Calculated properties

HSE06 on r²SCAN geometries predicts that an O atom (bonded to 2 In and 1 Ga; 2.95 Å from the defect) at interstitial H (charge -1; as a hydroxyl; nearest metals Ga at 2.4 Å, Zn at 2.7 Å, In at 2.7 Å, In at 2.9 Å and Ga at 2.9 Å) in a-InGaZnO4 (low density, 4.75 g/cc) (remark: such values missed their lab check; a learned potential made the glass; it may ionize in a larger cell; metals trap two of the electrons, and in HSE06 such forms are almost never as stable as charge +1; the sign means little, as η is near 1) has an electric quadrupole coupling constant C_Q of the O-17 nucleus of -4.53 MHz.